Simulation summary

crystal; symmetry; method; volume per atom [Å3/atom]
Ti2AuNi3Al2; P-4m2; DFT-HSE06; 13.5